[GGA-PBEsol] ordered Ta0.8Nb0.2N (space group P-6m2), neutral missing tantalum atom (site 2 of 2), 40-atom cell, chemical potentials of the pure elements: ΔEf = 3.9 eV
[r²SCAN] tetratantalum hafnium pentacarbide (space group R-3m), neutral missing carbon atom (site 1 of 3), 40-atom cell, chemical potentials of the pure elements: ΔEf = 1.5 eV
[GGA-PBEsol] Fe2 Hf1 Mg1 Re2 (space group Pm), neutral missing iron atom (site 1 of 3), 36-atom cell, chemical potentials of the pure elements: ΔEf = 2.4 eV
[GGA-PBE] Mo3 Nb1 S8 (space group Pmm2), neutral niobium antisite on the molybdenum site (site 3 of 3), 24-atom cell, chemical potentials of the pure elements (remark: doubtful: it includes the strain energy of another functional's geometry): ΔEf = -0.4 eV